DFT results

crystal  space group  case  theory  remark  result
the aqueous equilibrium [Co(H3SiO4)(H2O)5]⁺ + H3SiO4⁻ ⇌ [Co(H3SiO4)2(H2O)4] + H2O  -  ligand, in any protonation state: silicate  r2SCAN-D4/SMD//B3LYP-D4 with no outer waters  the same calculation in ωB97M-V/SMD missed its lab check; the method's mean absolute error on like measurements is 8.8 log units  log stability constant (log₁₀ K) at 25 °C 8.9
sapphire (Al₂O₃)  -  substitutional F impurity at the O site (F_O), charge state -1, F relaxed off-center, resembling an interstitial–vacancy pair  HSE06 hybrid DFT  -  on-site force constant of F along the softest direction 8.0 eV/Å²; F self-force constant in the principal direction of intermediate stiffness 10.8 eV/Å²; on-site spring constant k_max of fluorine in the direction of greatest stiffness 21.0 eV/Å²
Tl₄Ba  C2/m, monoclinic  structure optimized with r2SCAN, axes chosen so that a > c > b  r2SCAN with spin–orbit coupling + Boltzmann transport with a constant relaxation time  the same calculation in r2SCAN missed its lab check on Hall coefficients for a constant mean free path  orientation-averaged normal Hall coefficient at 295 K (low field, negative for n-type conduction) -3.50 ×10⁻¹⁰ m³/C
reaction Co(Cp)* → Co(cyclo[CCHCHCHCH])* + H* on Al/Co-terminated CoAl(110)  -  -  optB88-vdW//rev-vdW-DF2  the same calculation in rev-vdW-DF2 missed its lab check  E_a from the adsorbed reactant 1.20 eV
ZrSb2  Pnnm  r2SCAN structure, axes c < a < b  LAK + Boltzmann transport with a constant relaxation time  the same calculation in r2SCAN missed its lab check on Hall coefficients for a constant mean free path; the mean Hall coefficient's sign depends on the scattering that is assumed; so anisotropic that a polycrystal's value can lie far from the mean  normal Hall coefficient at 295 K (low field along a, negative for n-type conduction) -18.5 ×10⁻¹⁰ m³/C; initial slope dρ_H/dB of the ordinary Hall resistivity for B ∥ b at 295 K (negative if electron-like) -6.94 ×10⁻¹⁰ m³/C; 295 K low-field ordinary Hall coefficient (B along c, electrons negative, holes positive) -57.3 ×10⁻¹⁰ m³/C; orientation-averaged normal Hall coefficient at 295 K (low field, negative for n-type conduction) -27.6 ×10⁻¹⁰ m³/C
low-density amorphous InGaZnO₄ (5.24 g/cm³)  -  O atom (bonded to 2 In and 2 Zn at 2.00 to 2.18 Å), melt-quench model no. 8, without defects  HSE06 on r2SCAN geometries  such values missed their lab check; a learned potential made the glass  ¹⁷O quadrupolar coupling constant C_Q -2.74 MHz
amorphous phase of In-Ga-Zn-O with 2:1:2 cation stoichiometry  -  Ga atom (bonded to 4 O at 1.81 to 1.95 Å), melt-quench model no. 4, without defects  LAK on r2SCAN geometries  such values missed their lab check; a learned potential made the glass  ⁷¹Ga quadrupole coupling C_Q (eQV_zz/h) 21.5 MHz
monoclinic ZrO₂  -  H in an interstitial position paired with a vacancy on the O sublattice (Hᵢ–V_O), charge -2, spin 1/2, on the O site with 4 Zr at a mean 2.21 Å, about C1 symmetry, nucleus: O with 4 Zr at 2.10 to 2.31 Å and 1 H at 2.27 Å, 4.05 Å from the atom with the most spin  r2SCAN on HSE06 geometries  in a test radical the isotropic part was over 25% off the all-electron value  Fermi contact hyperfine coupling a_iso of ¹⁷O -4.50 MHz; uniaxial hyperfine constant b of the oxygen-17 nucleus (A∥ = a + 2b) -2.43 MHz
SiHI2 adsorbed on Si-terminated TaSi2(10-12)  -  -  rev-vdW-DF2  some starts fell apart, so it may be short-lived  shortest Si–Ta bond length between adsorbate and surface 2.57 Å; shortest I–Ta bond length between adsorbate and surface 3.12 Å; shortest I–Si bond length between adsorbate and surface 3.13 Å; longest I-Si bond length in the adsorbate 2.68 Å; internal Si-H bond length of the adsorbate 1.50 Å
clean (001) surface of monoclinic HfO₂  -  ordered monolayer of the sulfonic acid C18H38O3S (R-SO3H → RSO3* + H*, R = octadecyl, H* on a surface anion), 2.53 × 10¹⁴ molecules/cm², 2 per cell  rev-vdW-DF2  this kind of calculation missed its lab check; includes a rearrangement of the surface  adlayer thickness from the outermost atom of the uncoated surface to that of the adsorbates, disregarding hydrogen 13.0 Å
gaseous RhCl2Br⁻  -  quartet, anion of: bromodichlororhodium  PBE0-D3(BJ)//ωB97X-D3(BJ)  a ground state's spin is unsure  ΔE_elec (doublet − quartet) 0.08 eV
Al3Ti  I4/mmm  free-standing 0.23 nm thick (112) film, D022 structure, 1 atomic layer, 300 K, current along [1-10]  PBEsol on rescaled r2SCAN geometries  not checked against measurements  ballistic-limit G/W (chemical potential shift Δμ = -0.2 eV) 3.57 G₀/nm; ballistic-limit G/W (chemical potential shift Δμ = -0.1 eV) 3.01 G₀/nm; ballistic-limit G/W (chemical potential shift Δμ = +0.1 eV) 3.18 G₀/nm; ballistic-limit G/W (chemical potential shift Δμ = +0.2 eV) 3.54 G₀/nm
gas-phase reaction InH2(OH) → InH(OH) + H  -  -  PBE0-D3(BJ)  -  interatomic distance from indium to the hydrogen atom of the leaving ligand in the reactant 1.715 Å; total WMBO to the leaving ligand 0.90; relaxed force constant of the dissociating bond 194 N/m; atoms-in-molecules (AIM) charge on the leaving ligand in the reactant -0.34 e; electronic dissociation energy to frozen fragments 294 kJ/mol
interstitial F in a stack of monoclinic HfO2(001) between Ti3AlC(001) electrodes  -  2.0 Å from the electrode's outer plane at interface 1, 7.5×10¹³ per cm²  HSE06 hybrid DFT  one site in one model; includes a false magnetism of the electrode; only its sign was checked against measurements  shift in electron barrier height (positive if the EWF increases) 0.02 eV
atomically adsorbed nitrogen on bare α-MoO₃(010)  -  coverage 0.77 per nm², reacted: NO (with O from the surface, on Mo)  r2SCAN+rVV10  not checked against measurements; other products may be lower  adsorption energy of the reacted state relative to the gas-phase molecule (negative if exothermic) -2.78 eV
bare C54-TiSi2(001)  -  reaction MoCl5 → MoCl4* + Cl* at a full inhibitor layer of aniline (bound by aniline → C6H6N* + H*; 4.5 per nm²), less one molecule per cell,, 1.57 nm² cell  rev-vdW-DF2//r2SCAN+rVV10  not checked against measurements; its electronic state is in doubt; the inhibitors move aside, over an unknown barrier; the slab has a lower form  adsorbed-product state energy with respect to the isolated reactants -2.23 eV
Ru(0001) (one adatom)  -  reaction Ru* + Hacac(g) → Ru(acac)(g) + 0.5 H2(g) at the added Ru atom (originally bonded to 3 Ru), lateral cell area of 1.57 nm²  RPBE//r2SCAN+rVV10  not checked against measurements; another spin state is close in energy; its electronic state is in doubt  overall energy of reaction per atom etched 2.97 eV
gaseous SiF3(Me-amd)  -  name: (N,N'-dimethylacetamidinato)trifluorosilane  ωB97M-V without VV10//ωB97X-D3(BJ)  -  permanent electric dipole moment 6.88 D
combined attack of HF(aq) and H₃O⁺(aq) that cleaves the Si–N bond in silicon nitride modeled as the cluster SiF₃-NHSi(OH)₃  -  with 3 extra water molecules treated explicitly, 1 mol L⁻¹ preassembled etchant, via an associative pathway  PBE0-D3(BJ)/SMD//B3LYP-D4  this method missed its lab check; the change with temperature is unreliable; ωB97M-V's Si-N barriers are far below those from measured etch rates  log10 of the reaction rate per bond in 1/s from the Eyring equation at 80 °C with the preassociated etchant complex at 1 M 5.4
the reaction CH3C(CH)OH* → CH3C(CH)O* + H* on Ir(111)  -  -  rev-vdW-DF2  not checked against measurements  surface reaction energy ΔE, each adsorbate in its own cell -0.52 eV
AlRu  Pm3̄m, cubic  chromium on an aluminum site at an antiphase domain boundary lying on (110), fault vector 1/2[11̄1], slid laterally off the ideal configuration  PBEsol on r2SCAN geometries  not checked against measurements; the guest's magnetic state differs between sites; this method finds another magnetic state  segregation energy at the site closest to the fault plane (negative = bound) -0.042 eV
amorphous phase of In-Ga-Zn-O with 1:1:2 cation stoichiometry  -  nearest metal to an H on metal at an O vacancy holding two H (charge +2)  LAK ΔSCF on r2SCAN geometries  not checked against measurements; a learned potential made the glass; some sites include a lasting rearrangement of the glass  1σ spread of the Zn 2p core-level binding-energy shift over 4 sites where that atom is Zn 0.27 eV
HfSiO₄  I4₁/amd, tetragonal  vacancy on the O sublattice paired with a vacancy on the O sublattice (V_O–V_O), charge -3, spin 1/2, about C1 symmetry, nucleus: O with 1 Si at 1.62 Å and 2 Hf at 2.17 to 2.36 Å, 3.7 Å from the atom with the most spin  HSE06 hybrid DFT  -  Fermi contact hyperfine coupling a_iso of ¹⁷O -13.4 MHz; uniaxial hyperfine constant b of the oxygen-17 nucleus (A∥ = a + 2b) -1.65 MHz; atomic spin population (Voronoi partitioning) 0.030 electrons; site-projected net spin of s character (PAW sphere) 0.001 electrons; site-projected net spin of p character (PAW sphere) 0.006 electrons
amorphous phase of In-Ga-Zn-O with 2:1:3 cation stoichiometry  -  O atom (neighbours Ga at 1.88 Å (which has 5 O), Zn at 2.02 Å (5 O), In at 2.21 Å (6 O), In at 2.38 Å (4 O); 3.44 Å from the defect) at an O vacancy (charge 0; the missing O was bonded to 1 In, 1 Ga and 2 Zn; nearest metals Zn at 1.7 Å, In at 1.7 Å, Ga at 2.0 Å, Zn at 2.4 Å and Zn at 3.5 Å)  r2SCAN meta-GGA  such values missed their lab check; a learned potential made the glass; it may ionize in a larger cell; includes a lasting rearrangement of the glass  ¹⁷O quadrupolar coupling constant C_Q -3.27 MHz; asymmetry η_Q of the quadrupole coupling tensor 0.54